Computed values

* Fe0.233Nb0.767B (space group Cmcm), random solid solution: r2SCAN average sphere-integrated spin moment magnitude per Fe atom 2.62 μ_B
* Zr0.619Mo0.381S2 (space group P-3m1), random solid solution: r2SCAN+rVV10 average sphere-integrated spin moment magnitude per Mo atom 0.62 μ_B
* Hf0.75Cr0.25N (space group Fm-3m), random solid solution: r2SCAN average sphere-integrated spin moment magnitude per Cr atom 2.42 μ_B
* V3Ge0.25Ga0.75 (space group Pm-3n), random solid solution: r2SCAN average sphere-integrated spin moment magnitude per V atom 1.16 μ_B
* MgV1.25Al0.75O4 (space group I41/a), random solid solution: r2SCAN+U average sphere-integrated spin moment magnitude per V atom 1.51 μ_B
* Ti5SeTe3 (space group I4/m), random alloy: r2SCAN average sphere-integrated spin moment magnitude per Ti atom 0.96 μ_B
* Al0.867V0.133Sb (space group F-43m), random alloy: r2SCAN+rVV10 average sphere-integrated spin moment magnitude per V atom 2.07 μ_B
* LaCu0.875Ga0.125O3 (space group R-3c), random alloy: r2SCAN average sphere-integrated spin moment magnitude per Cu atom 0.74 μ_B
* YV0.75Cr0.25O3 (space group Pnma), random alloy: r2SCAN+U average sphere-integrated spin moment magnitude per V atom 1.51 μ_B, average sphere-integrated spin moment magnitude per Cr atom 2.43 μ_B
* Cd0.938Rh0.062Se (space group P63mc), random solid solution: r2SCAN+rVV10 average sphere-integrated spin moment magnitude per Rh atom 1.13 μ_B
* Ni0.25Mg0.75Ta2O6 (space group P42/mnm), random solid solution: r2SCAN+U average sphere-integrated spin moment magnitude per Ni atom 1.71 μ_B
* NiW0.875Mo0.125O4 (space group P2/c), random alloy: r2SCAN+U average sphere-integrated spin moment magnitude per Ni atom 1.70 μ_B
* Ge0.733Cr0.267Te (space group R3m), random solid solution: r2SCAN+rVV10 average sphere-integrated spin moment magnitude per Cr atom 3.78 μ_B, average sphere-integrated spin moment magnitude per Te atom 0.07 μ_B
* Y2MoMnO7 (space group Fd-3m), random solid solution: r2SCAN+U average sphere-integrated spin moment magnitude per Mn atom 3.37 μ_B, average sphere-integrated spin moment magnitude per Mo atom 0.57 μ_B
* CaIr0.5Pt0.5O3 (space group Cmcm), random solid solution: r2SCAN average sphere-integrated spin moment magnitude per Ir atom 0.42 μ_B
* W0.5Cr0.5 (space group Im-3m), random solid solution: r2SCAN average sphere-integrated spin moment magnitude per W atom 0.44 μ_B, average sphere-integrated spin moment magnitude per Cr atom 1.89 μ_B